Calculated properties

hexagonal CaRe₆Si₄ (P6̄m2, #187) was studied in DFT (r2SCAN), where its bulk modulus B_0 equals 239 GPa. CsLaCuTe3 (Cmcm) was studied in optB86b-vdW, where its ΔE_f equals -1.0 eV atom⁻¹. Within DFT (r2SCAN), cubic CaSnN₂ (Fd3̄m, #227) is found to have a bulk modulus B_0 of 159 GPa. Within hybrid DFT (HSE06), tetragonal Sr₃TiGeO₇ (I4mm, #107) is found to have a computed electronic band gap of 3.4 eV. Within DFT (r2SCAN), tetragonal Pd₂Ag₃Zn (P4/mmm, #123) is found to have a ΔE_f of -0.3 eV atom⁻¹. rhombohedral YCo₄Sn₃Sb₉ (R3, #146) was studied in DFT (r2SCAN), where its net spin moment equals 0.0 μ_B/atom. Within DFT (PBEsol), trigonal Po₂Te₃(101̄0) (P3₁21, #152) is found to have a surface energy σ of 0.2 J/m^2. Within r2SCAN+U, cubic Zn₃MnO₄ (P4̄3m, #215) is found to have an average volume per atom of 12 A^3/atom. orthorhombic Mo₂N (dimolybdenum nitride) (Cmcm, #63) was studied in DFT (r2SCAN), where its ΔE_f equals -0.3 eV atom⁻¹. As measured, Mo2N (phase not stated) has a formation enthalpy of -19.5 kcal/mol (298 K). Within DFT (PBEsol), trigonal YZr₂N₃ (P3̄m1, #164) is found to have a bulk modulus B_0 of 234 GPa. Within r2SCAN+rVV10, tetragonal InAl₃As₄ (I4̄2m, #121) is found to have a theoretical density of 4.30 g/cc, an energy relative to competing phases of 6 meV atom⁻¹ and an E_coh per atom of 3.81 eV atom⁻¹. Within DFT (r2SCAN), cubic antiperovskite MgNi₃C is found to have a ΔE_f of -0.1 eV atom⁻¹. Within DFT (r2SCAN), triclinic HfMo₆S₈ (P1, #1) is found to have a net spin moment of 0.0 μ_B/atom. Within DFT (r2SCAN), AgBeCdInPo4 (I-4) is found to have an average volume per atom of 34 A^3/atom. The (111) surface of LaRu3C (Pm-3m) was studied in r2SCAN+rVV10, where its work function equals 3.7 eV. rhombohedral InSn₂As₂ (R3̄m, #166) was studied in r2SCAN, from the Fermi surface, where its ⟨ω_p⟩ (r2SCAN) equals 5.10 eV. rhombohedral HfPt₂Be₈ (R3m, #160) was studied in DFT (PBEsol), where its bulk modulus B_0 equals 153 GPa. Within DFT (PBEsol), rhombohedral CsKCl (R3m, #160) is found to have a bulk resistivity at room temperature of 21 μΩ-cm. monoclinic LiNi₄O₅ (C2/m, #12) was studied in r2SCAN+U, where its theoretical density equals 6.02 g/cc, its energy relative to competing phases equals 24 meV atom⁻¹ and its density of states at the Fermi level equals 0.34 per eV per atom. Within DFT (r2SCAN), tetragonal Cu₁₄CoGa₅S₂₀ (I4̄, #82) is found to have a bulk modulus B_0 of 87 GPa. Within DFT (r2SCAN), rhombohedral ZnGe(BO₃)₂ (R3̄, #148) is found to have an average volume per atom of 9 A^3/atom. Within DFT (r2SCAN), ScZr3C4 (Pm-3m) is found to have a net spin moment of 0.0 μ_B/atom. Within DFT (r2SCAN), the (0001) surface of TaBe3 (R-3m) is found to have a surface energy σ of 2.9 J/m^2. Within DFT (r2SCAN), rhombohedral Gd₂Ir₃Zn(112̄3) (R3̄m, #166) is found to have a work function of 3.8 eV. Be6SiS8 (P-42m) (temperature: 300) was studied in Boltzmann equation in PET-MAD, on a structure that the potential relaxed and DFT didn't, where its average lattice thermal conductivity at 300 K from the Boltzmann transport equation with a machine-learned potential equals 31.01 W m-1 K-1, its isotopically pure mean κ_L at 300 K (MLIP, BTE) equals 32.94 W m-1 K-1, its mean relative phonon linewidth at 300 K (BTE, machine-learning potential) equals 0.37 %, its relative weight of the Wigner coherence term in κ_lat at 300 K (BTE with an ML interatomic potential) equals 2.46 %, its MLIP-BTE ratio of four-phonon to total scattering for heat-conducting modes at T = 300 K equals 4.6 % and its thermal-conductivity-weighted median phonon mean free path at 300 K from the BTE with a machine-learning interatomic potential equals 101.6 nm. Within DFT (PBEsol), tetragonal Ac₂Ag₃Al₅ (P4mm, #99) is found to have a theoretical density of 6.95 g/cc, an energy relative to competing phases of 14 meV atom⁻¹ and a density of states at the Fermi level of 0.45 per eV per atom. Within a learned potential, on a structure that the potential relaxed and DFT didn't, Na2YbAu2 (P42/mnm) is found to have a V_MLIP (MLIP-relaxed geometry, not DFT-relaxed) of 24.13 A^3/atom, an energy of formation ΔE_f from a machine-learned interatomic potential at the geometry optimized with that potential rather than DFT of -0.336 eV atom⁻¹ and a machine-learned force field energy above the hull of competing phases (MLFF-optimised geometry, not optimised by DFT) of 89 meV atom⁻¹. Within DFT (r2SCAN), monoclinic Sc₆O₅(021) (C2/m, #12) is found to have a surface energy σ of 1.4 J/m^2. tetragonal MgAs₄(103) (P4₁2₁2, #92) was studied in DFT (r2SCAN), where its IP equals 5.1 eV. cubic Rh₂Si (Fm3̄m, #225) was studied in DFT (r2SCAN), where its √⟨v_F²⟩ equals 7.86 10⁵ m/s. hexagonal Dy₃GaSn₄ (P6̄, #174) was studied in DFT (r2SCAN) (remark: 4f moments left out), where its net spin moment equals 0.0 μ_B/atom. Within DFT (r2SCAN), orthorhombic YTaB₄(041) (Pbam, #55) is found to have a surface energy σ of 2.3 J/m^2.